compound	case	functional	d_min(O_ads-W_surf) [Å]
atomic O adsorbed on bare W(110)	coverage 0.88 per nm²	RPBE	2.06